DFT results

- Se$_5$S (P1), +1% uniaxial strain along [001]: LDA elastic strain energy 0.499 meV/atom, uniaxial stress (tension positive) 0.727 GPa
- Ca$_2$NH (P-3m1), -1% uniaxial strain along [0001]: PET-OMat-S+D3(BJ) (machine-learned potential) elastic strain energy 0.553 meV/atom, uniaxial stress (tension positive) -1.112 GPa